a bilayer of ZrSSe (S-Zr-Se from the bottom) on ZrS2 midway between AbC AcB and AbC BaC stacking, sites lettered from the bottom, anions in capitals, strained to a common lattice / optB86b-vdW (remark: not checked against measurements; sensitive to the choice of valence shells) / total energy minus that of the AbC AcB-stacked structure 11.24 meV per unit cell / vdW gap d_vdW (atomic plane to atomic plane) 3.077 Å
one Ti atom on free-standing pristine monolayer 1H-WSe2, at 2% biaxial tension / RPBE on r2SCAN+rVV10 geometries (remark: not checked against measurements; a trap on the path costs more to leave; assumes that the spin changes freely) / through-sheet diffusion barrier from where the atom lands 0.36 eV
SiO2 on Si(001), O atom (bonded to 2 Si at 1.62 to 1.63 Å with an angle of 129°; 4.1 Å from the defect's centre; 2.1 Å into the amorphous SiO2 from the interface) at an O dangling bond (backed by one Si) with added CH3 (charge 0; 4.8 Å into the amorphous SiO2 from the interface) in a stack / hybrid DFT (HSE06) (remark: one small model of the interface) / ground-state IAO charge of O -0.90 e
tin interstitial in amorphous Ta₂O₅, Fermi level at mid-gap / HSE06 on r2SCAN geometries (remark: not checked against measurements; a learned potential made the glass) / thermodynamically stable charge state 2 e
a-Ga-Zn-O (cation ratio Ga:Zn = 1:2), nearest metal to an H on metal at an O vacancy holding two H (charge 0) / HSE06 on r2SCAN geometries (remark: such values missed their lab check; a learned potential made the glass; some sites include a lasting rearrangement of the glass) / ⁶⁷Zn nuclear quadrupole coupling constant C_Q (mean absolute value, 7 sites with Zn in that position) 26.2 MHz / min abs(C_Q) of ⁶⁷Zn over 7 sites where the atom is Zn 13.9 MHz / largest absolute ⁶⁷Zn quadrupole coupling constant C_Q among 7 sites occupied by Zn 54.7 MHz / SD (1σ) of abs(C_Q) for ⁶⁷Zn over 7 Zn sites 13.6 MHz / ⁷¹Ga nuclear quadrupole coupling constant C_Q (mean absolute value, 7 sites with Ga in that position) 17.4 MHz / smallest absolute ⁷¹Ga NQCC (C_Q) across 7 sites where that atom is Ga 11.9 MHz
2H-MoTe2 [P63/mmc], interstitial Li, in the growth that favours it most, with chemical potentials relative to the elements of -1.59 eV for Li / r2SCAN+rVV10 with HSE06 band edges (remark: a lower state may be missing; not checked against measurements) / formation energy in the +1 charge state with the Fermi level at the valence band maximum 0.30 eV / formation energy in the -1 charge state with the Fermi level at the valence band maximum 3.16 eV / defect formation energy E^f for a mid-gap Fermi level 0.89 eV
hydroxylated alpha-phase Al₂O₃ (0001) with 15.3 × 10¹⁴ bridging OH groups per cm², F atom (bonded to 2 Al of the surface) of reacted PF5 (split into F4HOP (with OH from the slab, with no bond to the surface) and F (on Al)), coverage 0.73 per nm² / HSE06 ΔSCF on r2SCAN+rVV10 geometries (remark: not checked against measurements; other products may be lower) / ΔBE F 1s vs. gaseous PF₅ reference averaged over 5 F atoms bonded to P -5.49 eV
hexafluorobutadiene adsorbed on chlorinated monoclinic HfO2(-111), with 2.3 terminal Cl and 6.9 bridging Cl per nm², coverage 0.76 per nm², intact / rev-vdW-DF2//r2SCAN+rVV10 (remark: not checked against measurements) / adsorption energy (negative if bound) -0.36 eV
Si on C's site near the interface of Al2O3 on 4H-SiC(0001), 0.5 Å into the 4H-SiC from interface 2, the C face, (000-1), of 4H-SiC against Al2O3, at a site bonded to 1 O + 3 Si, Fermi level at the VBM of 4H-SiC, against Si and graphite / HISS (remark: one site in one model; involves a charge that breaks a bond of the interface's own; not converged with the cell's size; not checked against measurements) / formation energy (q = -1) 3.31 eV
bare Pt(111), Cl atom (bonded to 3 Pt of the surface; one of 2 alike) of the adsorbed product of the step WCl4* → WCl3* + Cl* (earlier: WCl5 dissociates at its bond to Cl), coverage 0.94 per nm² / r2SCAN ΔSCF on r2SCAN+rVV10 geometries (remark: its lab check passed, but had no case like this; the program warned about the relaxation's electronic state; the product may have lower forms) / Cl 2p3/2 binding energy (referenced to the Fermi level, calibrated to one measured line) 198.30 eV
diamond cubic Si [Fd-3m], interstitial C next to interstitial F, net spin 1 μB at charge 0 and 0 μB at charge -1 / HISS (remark: such values missed their lab check) / ΔE_rel at q = 0, initial geometry q = -1 0.14 eV / dimensionless Huang–Rhys coupling constant S for the defect relaxing in charge state 0 from its charge -1 geometry 3.6 / ħΩ (charge 0, 0/-1 configuration coordinate) 38 meV / ΔE_rel at q = -1, initial geometry q = 0 0.14 eV / dimensionless Huang–Rhys coupling constant S for the defect relaxing in charge state -1 from its charge 0 geometry 3.4 / ħΩ (charge -1, 0/-1 configuration coordinate) 41 meV
SiC (polytype 3C, space group F-43m, dopant Zn, C-site dopant occupancy 6.25%, concentration 3.0×10²¹ cm⁻³), periodic array of neutral dopants, at the undoped r2SCAN lattice, no spin-orbit coupling / HSE06 on r2SCAN geometries (remark: not checked against measurements) / magnetic moment per dopant atom 2.07 μB / on-site magnetic moment of zinc 0.41 μB / magnetization on the sites adjacent to Zn 0.44 μB
amorphous Ga₂O₃, Ga atom (bonded to 5 O; 3.19 Å from the defect) at an O vacancy holding one H (charge +1; as H on metal; the missing O was bonded to 3 Ga; nearest metals Ga at 1.9 Å, Ga at 2.1 Å, Ga at 2.1 Å, Ga at 3.0 Å and Ga at 3.2 Å) / DFT (r2SCAN) (remark: not checked against measurements; a learned potential made the glass; without the cell's charged background, about 0.2 eV higher per unit of positive charge; with the core hole its sign may differ) / ΔEB(Ga 1s, initial state) with respect to the pristine-film Ga average -0.21 eV / initial-state gallium 1s core-electron binding energy minus that of the same atom without the defect 0.07 eV
3C-GaP, pair made of cadmium at the gallium position and zinc at the gallium position, in its lowest form at each charge / hybrid DFT (HSE06) (remark: not checked against measurements) / lowest principal value of the force dipole tensor at defect charge q = 0 (positive when it dilates the crystal) -4.3 eV / second-largest principal component of the elastic dipole tensor for charge state 0 (positive if the defect expands the lattice) 8.2 eV / largest principal value of the elastic dipole tensor in charge state 0 (positive for lattice expansion) 9.7 eV
amorphous HfSiO4, reaction Si-O + CH3OH → Si-OCH3 + H-O of one molecule with one Si-O bond, mean over 3 typical bonds / r2SCAN+rVV10 (remark: barely checked against measurements; a learned potential made the glass; probably about 0.2 eV too low, to judge by coupled cluster on molecules; the search is unsure in glasses with a metal; at some sites the attacked bond doesn't fully break; at some sites a higher saddle may lie on the way) / TS energy (relative to the isolated molecule and bare glass) 1.77 eV
extra C atom at an interstitial site near the amorphous Al₂O₃/amorphous InGa₃Zn₂O₈ interface, 0.8 Å into the amorphous InGa3Zn2O8 from interface 2, bonded to 1 Ga + 2 O at charge +2, bonded to 1 Ga + 1 In + 1 O at charge 0 / TASK (remark: one site in one model; a metastable level in HSE06; the glass itself may hold the carrier; the same calculation in HSE06 missed its lab check) / (+1/0) charge transition level above the VBM of amorphous InGa₃Zn₂O₈ 2.26 eV
rutile TiO2 [P42/mnm], Cr on Ti's site, charge +1, spin 1/2, about C1 symmetry, nucleus: O with 1 Cr at 1.90 Å and 2 Ti at 1.92 to 2.07 Å, 1.9 Å from the atom with the most spin / PBEsol on HSE06 geometries / ¹⁷O A_iso 2.58 MHz / ¹⁷O anisotropic HFCC A_aniso (A∥ = A_iso + 2A_aniso) -5.51 MHz / ¹⁷O nuclear quadrupole coupling e²Qq/h -2.72 MHz / net spin within the atom's Voronoi cell 0.010 electrons
BHF* dissociation to BH* + F* at the (100) surface of iridium / harmonic transition-state theory on RPBE//rev-vdW-DF2 / log10(kf/s⁻¹) at 200 °C 2.8 / log10(kf/s⁻¹) at 300 °C 4.4 / log10(kf/s⁻¹) at 400 °C 5.5 / log10(k_rev/s⁻¹) at 300 °C, per site at unit coverages 5.4
reactant complex of the gas-phase silylation Cu(P(CH3)3)(acac) + Si2H6 → Cu(P(CH3)3)(SiH3) + SiH3OC(CH3)(CHC(CH3)(O)), singlet; acac: acetylacetonate / PW6B95-D3(BJ)//ωB97X-D3(BJ) (remark: not checked against measurements) / H − H(separated reactants) at 298 K -32.7 kJ mol⁻¹
SiH2I2 adsorbed on a free monolayer of WSe2, coverage 0.66 per nm², intact / r2SCAN+rVV10 / shortest nonbonded I···Se distance between adsorbate I and surface Se 4.00 Å / maximum adsorption-induced I–Si bond length change 0.003 Å / maximum adsorption-induced Si–H bond length change 0.003 Å
substitutional chlorine impurity (Cl_O) in amorphous In-Ga-Zn-O of composition In:Ga:Zn = 3:2:1, mean over sites / HISS (remark: a learned potential made the glass; not checked against measurements; some of the neutral vacancies are shallow in r2SCAN, and may ionise in a larger cell) / Fermi level, counted upwards from the conduction band minimum, at which the ion takes two electrons and parts into a neutral O vacancy and a distant ion (charge +1) 0.45 eV
reaction Ti(N(CH3)2)3(Cp)* → Ti(N(CH3)2)3* + (Cp)* on Si-terminated C54-TiSi2(111) precovered with 2.8 (Cp) per nm², 1.82 nm² cell / RPBE//rev-vdW-DF2 (remark: the reactant is unbound in this method, so this means little) / transition-state energy relative to the adsorbed reactant 4.07 eV
SiC [P63mc], (11-20) surface, 4H polytype, 15.4 Å slab, relaxed in the 1×1 cell, cut between atomic planes 1.54 Å apart, with Si and C outermost on both sides, for the C atom 0.10 Å below the outermost atom / DFT (r2SCAN) / atomic displacement along the outward surface normal from the bulk-truncated position -0.07 Å / lateral atomic relaxation from the bulk-truncated position 0.08 Å / partial charge from Bader analysis -2.62 e / closest C-Si contact 1.748 Å
InGaZnO4 [P2/m], Co on Ga's site, Ga and Zn ordered in rows, charge -1, spin 3/2, about Cs symmetry, nucleus: Zn with 4 O at 1.94 to 2.01 Å, 3.31 Å from the atom with the most spin, mean of 2 alike / hybrid DFT (HSE06) (remark: the sign means little, as η is near 1) / ⁶⁷Zn electric quadrupole coupling e²qQ/h -8.31 MHz / electric field gradient asymmetry parameter 0.98